DFT results

monoclinic HfO2 (P21/c), Ti on Hf's site next to interstitial O, charge +1, spin 1/2, about C1 symmetry, nucleus: Hf with 8 O at 2.04 to 2.75 Å, 2.75 Å from the atom with the most spin by PBEsol on HSE06 geometries (remark: the isotropic part lacks core polarization) → isotropic hyperfine coupling constant of ¹⁷⁷Hf 5.24 MHz, ¹⁷⁷Hf anisotropic hyperfine parameter b (A∥ = a + 2b) 2.16 MHz
hafnon (HfSiO₄), V(O)-P(Si) complex, charge 0, spin 1/2, about Cs symmetry, nucleus: Hf with 7 O at 2.11 to 2.28 Å, 3.58 Å from the atom with the most spin by PBEsol on HSE06 geometries (remark: hardly checked against measurements for such a metal; this charge is never the stable one; the orbital term is left out, and may be large; the isotropic part lacks core polarization) → isotropic hyperfine coupling constant of ¹⁷⁷Hf 86.0 MHz, ¹⁷⁷Hf anisotropic hyperfine parameter b (A∥ = a + 2b) 7.84 MHz
ZrHfO₄ (#7), Si(Hf)-Al(Zr) complex, polar orthorhombic phase, Hf and Zr in alternate (001) planes, charge 0, spin 1/2, about C1 symmetry, nucleus: Hf with 7 O at 2.09 to 2.25 Å, 3.66 Å from the atom with the most spin by PBEsol on HSE06 geometries (remark: a lower, rearranged state exists; the isotropic part lacks core polarization) → isotropic hyperfine coupling constant of ¹⁷⁷Hf -8.69 MHz, ¹⁷⁷Hf anisotropic hyperfine parameter b (A∥ = a + 2b) 0.18 MHz
alpha-quartz SiO2 (P3221), Hf on Si's site next to interstitial Cu, charge +2, spin 1/2, about C1 symmetry, nucleus: Hf with 4 O at 1.88 to 2.02 Å, part of the defect, 2.97 Å from the atom with the most spin by r2SCAN on HSE06 geometries (remark: hardly checked against measurements for such a metal; the isotropic part lacks core polarization) → isotropic hyperfine coupling constant of ¹⁷⁷Hf -8.22 MHz, ¹⁷⁷Hf anisotropic hyperfine parameter b (A∥ = a + 2b) 0.58 MHz
β-Si3N4 (P63/m), Hf on Si's site next to a vacancy of N, charge 0, spin 1/2, on the N site with 3 Si at a mean 1.73 Å, about Cs symmetry, nucleus: Hf with 4 N at 2.01 to 2.74 Å, part of the defect and with the most spin by r2SCAN on HSE06 geometries (remark: hardly checked against measurements for such a metal; the orbital term is left out, and may be large; the isotropic part lacks core polarization) → isotropic hyperfine coupling constant of ¹⁷⁷Hf 5.70 MHz, ¹⁷⁷Hf anisotropic hyperfine parameter b (A∥ = a + 2b) 11.7 MHz
α-Al₂O₃ (#167), Mg(Al)-Hf(Al) complex, charge +1, spin 1/2, about C1 symmetry, nucleus: Hf with 6 O at 1.97 to 2.14 Å, part of the defect, 4.34 Å from the atom with the most spin by HSE06 (remark: the isotropic part lacks core polarization) → isotropic hyperfine coupling constant of ¹⁷⁷Hf 0.25 MHz, ¹⁷⁷Hf anisotropic hyperfine parameter b (A∥ = a + 2b) 0.26 MHz